At the HSE06 hybrid DFT level, TiNbNi8Ga2 in P-1 shows a volume per atom of 11.9 Å3/atom.
According to GGA-PBEsol, Ag2CdVTe4 in I-42m (-1.5% uniaxial strain along [001]) has a total magnetic moment per atom of 0.12 μ_B/atom.